Computed values

With HLE17, we obtain for Bi1 Cu1 Sn1 (R3̄m) (P = 3 GPa) a calculated energy band gap of 0.00 eV. With HSE06+D3, we obtain for C1 Te2 (Pbcn) a calculated energy band gap of 1.58 eV.